Calculated properties

When the reaction CoCp(CO)2 → Co(C5H5)(CO)* + CO (CoCp(CO)2 = dicarbonyl(cyclopentadienyl)cobalt) at a full inhibitor layer of bis(dimethylamino)dimethylsilane (bound by SiMe2(NMe2)2 + H* → SiC4H12N* + C2H7N; 0.7 per nm²) on amorphous SiO2 with a methylated surface, used as a model of SiOCH, having 2.8 Si-CH3 and 1.4 OH per square nanometer (1.45 nm² supercell) is calculated with HSE06-D3(BJ)//r2SCAN+rVV10 (remark: not checked against measurements; one patch of a glass that a learned potential made; the slab may have a lower form), the reaction energy from the separated reactants to the adsorbed products is 1.45 eV and the ΔE_rxn (separated reactants → separated products) is 1.59 eV.
We ran RPBE//rev-vdW-DF2 on the reaction RhCl(PF3)2* + H* → Rh(PF3)2* + HCl* on Si-terminated MnP-type RhSi(011) (axes b < a < c) (remark: this method puts whole depositions too far uphill) and found that its reaction energy for separately adsorbed reactants and products is 0.92 eV.
We ran RPBE//rev-vdW-DF2 on dissociation of adsorbed SiHF2 into SiF2* and H* on Si-terminated NiSi2(111) (remark: not checked against measurements) and found that its reaction energy for separately adsorbed reactants and products is 0.23 eV.
When the surface step AlH(CH3)2Cl* + RuCl(CO)3* → Ru(CH3)Cl(CO)3* + AlH(CH3)Cl* on the aluminum-terminated (100) face of RuAl is calculated with rev-vdW-DF2 (remark: this method puts whole depositions too far uphill), the reaction energy for separately adsorbed reactants and products is 0.87 eV.